Computed values

With WC, we obtain for the (010) surface plane of orthorhombic titanium monosilicide (Cmmm) (12.3 Å thin film) (remark: doubtful: it includes the strain energy of another functional's geometry) a specific surface energy of 1.43 J/m2.

Calculations on the (112̄0) surface plane of trigonal InAuCuSb (P3m1) (4.3 Å thin film) with DFT (PBEsol) (remark: doubtful: it includes the strain energy of another functional's geometry) yield a specific surface energy of 0.96 J/m2.

With SevenNet-l3i5 (machine-learned potential), we obtain for the (001) surface plane of tetragonal lithium gallate (I4₁/amd) (4.3 Å thin film) a specific surface energy of 1.04 J/m2.

Calculations on the (112̄0) surface plane of hexagonal tungsten mononitride (P6̄m2) (10.0 Å thin film) with DFT (PBE) yield a specific surface energy of 1.65 J/m2.

Calculations on the (112̄0) surface plane of rhombohedral Al₂CS (R3m) (6.9 Å thin film) with DFT (PBEsol) (remark: doubtful: it includes the strain energy of another functional's geometry) yield a specific surface energy of 1.30 J/m2.

With DFT (PBEsol), we obtain for the (100) surface plane of orthorhombic ordered Ga₀.₈Al₀.₂Sb (Imm2) (6.5 Å thin film) a specific surface energy of 0.61 J/m2.

Calculations on the (001) surface plane of pyrite-type nickel diphosphide (13.5 Å thin film) with LDA+U (remark: doubtful: it includes the strain energy of another functional's geometry) yield a specific surface energy of 0.97 J/m2.

Calculations on the (0001) surface plane of hexagonal ordered Zr₀.₂₅Ti₀.₇₅ (P6₃/mmc) (9.4 Å thin film) with DFT (r2SCAN) (remark: doubtful: it includes the strain energy of another functional's geometry) yield a specific surface energy of 2.03 J/m2.

Calculations on the (001) surface plane of rock salt manganese(II) oxide (Fm3̄m) (4.3 Å thin film) with optB88-vdW (remark: not the ground state) yield a specific surface energy of 0.94 J/m2.

Calculations on the (112̄0) surface plane of hexagonal TiRh (P6̄m2) (5.7 Å thin film) with DFT (PBEsol) yield a specific surface energy of 1.92 J/m2.

Calculations on the (110) surface plane of tetragonal silica (I4̄) (6.3 Å thin film) with DFT (r2SCAN) (remark: doubtful: it includes the strain energy of another functional's geometry) yield a specific surface energy of 1.80 J/m2. Measurements on SiO2 (phase not stated) find a mean surface energy of 0.287 J/m².

Calculations on the (110) surface plane of cubic LiAg₂Ga (Fm3̄m) (9.0 Å thin film) with DFT (PBEsol) (remark: doubtful: it includes the strain energy of another functional's geometry) yield a specific surface energy of 0.93 J/m2.

With DFT (LDA), we obtain for the (100) surface plane of tetragonal TaSiAs (P4/nmm) (7.0 Å thin film) (remark: doubtful: it includes the strain energy of another functional's geometry) a specific surface energy of 2.22 J/m2.

With DFT (r2SCAN), we obtain for the (001) surface plane of cubic tellurium (Pm3̄m) (9.6 Å thin film) (remark: doubtful: it includes the strain energy of another functional's geometry) a specific surface energy of 0.17 J/m2.

With DFT (PBEsol), we obtain for the (101̄0) surface plane of hexagonal manganese bismuth (P6₃/mmc) (3.7 Å thin film) a specific surface energy of 0.76 J/m2.

Calculations on the (100) surface plane of β-tin (I4₁/amd) (14.6 Å thin film) with DFT (LDA) (remark: doubtful: it includes the strain energy of another functional's geometry) yield a specific surface energy of 0.63 J/m2. In the lab, Sn (I41/amd) shows a mean surface energy of 0.69 J/m².

Calculations on the (100) surface plane of orthorhombic ordered Sr₀.₅Ca₀.₅H₂ (Pmn2₁) (9.3 Å thin film) with DFT (PBEsol) (remark: doubtful: it includes the strain energy of another functional's geometry) yield a specific surface energy of 0.66 J/m2.

With PET-OMat-S (machine-learned potential), we obtain for the (112̄0) surface plane of trigonal CoCuSn₂ (P3̄m1) (6.0 Å thin film) a specific surface energy of 1.06 J/m2.

With RPBE+D3, we obtain for the (110) surface plane of magnesium oxide (10.4 Å thin film) (remark: doubtful: it includes the strain energy of another functional's geometry) a specific surface energy of 2.79 J/m2. Measurements on MgO (Fm-3m) find a mean surface energy of 1 J/m² (298 K, in vacuum).

Calculations on the (010) surface plane of orthorhombic SrCaSi (Pnma) (4.9 Å thin film) with DFT (PBE) (remark: doubtful: it includes the strain energy of another functional's geometry) yield a specific surface energy of 0.53 J/m2.

With PET-OMat-S (machine-learned potential), we obtain for the (101̄0) surface plane of trigonal MgCd₂O₃ (P3̄m1) (11.2 Å thin film) a specific surface energy of 1.62 J/m2.

With PET-OMAD-S (machine-learned potential), we obtain for the (112̄0) surface plane of beta-molybdenum disilicide (P6₂22) (3.8 Å thin film) a specific surface energy of 2.43 J/m2.

With PET-OMAD-S (machine-learned potential), we obtain for the (100) surface of Ga3Al2AsSb4 (Imm2) (4.3 Å film) a specific surface energy of 0.51 J/m2.

With RPBE, we obtain for the (11-20) surface of Zn2SeTe (P3m1) (8.3 Å film) a specific surface energy of 0.16 J/m2.